First-principles data

With r²SCAN, we obtain for an O atom (bonded to 1 In, 1 Ga and 1 Zn; 3.32 Å from the defect) at an O vacancy holding one H (charge -1; as H on metal; the missing O was bonded to 2 Ga and 1 Zn; nearest metals Ga at 1.8 Å, Ga at 1.9 Å, Zn at 2.4 Å, Zn at 3.1 Å and Zn at 3.3 Å) in amorphous InGaZnO4 of low density (5.24 g/cm³) (remark: such values missed their lab check; a learned potential made the glass; metals trap two of the electrons, and in HSE06 such forms are almost never as stable as charge +1) a ¹⁷O quadrupole coupling constant (C_Q) of 5.38 MHz and a η (EFG) of 0.75.
Calculations on WO2Br adsorbed on the W (110) facet with detailed balance with unit sticking on rev-vdW-DF2 (remark: this method missed its lab check on binding energies) yield a log10 of the desorption rate constant in s⁻¹ at 200 °C of -37.5, a log10 of the desorption rate constant in s⁻¹ at 300 °C of -27.7 and a log10 of the desorption rate constant in s⁻¹ at 400 °C of -20.9.
With PBEsol on HSE06 geometries, we obtain for the V_In–Ga_In complex in bixbyite indium(III) oxide (charge 0, spin 1/2, on the In site with 6 O at a mean 2.19 Å and the In site with 6 O at a mean 2.19 Å, about C1 symmetry, nucleus: In with 6 O at 2.10 to 2.47 Å, 3.33 Å from the atom with the most spin) (remark: the isotropic part lacks core polarization) an A_iso(¹¹⁵In) of -29.2 MHz and an anisotropic ¹¹⁵In hyperfine interaction constant b (A∥ = a + 2b) of 0.79 MHz.
Calculations on the dissociative attachment of a free electron to PI2 (gas phase, products PI⁻ and I) with B2GP-PLYP-D3(BJ)//ωB97X-D3(BJ) (remark: not checked against measurements) yield an Eth (thermochemical, 0 K) of 0.65 eV.
With r2SCAN+rVV10//rev-vdW-DF2, we obtain for the reaction Ru(dmbd)(CO)2* → Ru(CO)2* + dmbd* on Ru(10-15) (dmbd: 2,3-dimethylbutadiene) (remark: the same calculation in rev-vdW-DF2 missed its lab check; a bond is so stretched that an adsorbate may be little more than its pieces) an activation energy from the adsorbed reactant of 0.49 eV.
Calculations on Ti(CH3)Cp adsorbed on Al-terminated Al3Ti(110) with rev-vdW-DF2 (remark: this method missed its lab check) yield a formation energy w.r.t. Ti(s) + CH4(g) + H2(g) of 4.61 eV.
With r2SCAN with HSE06 band edges, we obtain for the point defect Zn_Y in YAl3N4 (yttrium aluminum nitride) in Cm (alloy with ordered site occupancies) (remark: a further charge may be stable; this method missed its lab check) an upper limit of the stable charge-state range of 1 e and a lowest thermodynamically stable charge state of -1 e.
Calculations on the reaction OH* + PhCOOH → C7H5O2* + H2O (PhCOOH = benzoic acid) on methylated amorphous SiO2 with 2.8 Si-CH3/nm² and 1.4 OH/nm² (model of SiOCH) (in-plane cell area 1.45 nm², pressure of the gas 10 Pa) with transition-state theory on rev-vdW-DF2//r2SCAN+rVV10 (remark: this method missed its lab check on sticking probabilities; one patch of a glass that a learned potential made; the slab may have a lower form) yield a lg(r_net / s⁻¹) per site, competing pathways excluded, T = 150 °C of -5.0, a lg(r_net / s⁻¹) per site, competing pathways excluded, T = 250 °C of -4.4, a lg(r_net / s⁻¹) per site, competing pathways excluded, T = 350 °C of -3.9 and a lg(r_net / s⁻¹) per site, competing pathways excluded, T = 450 °C of -3.5.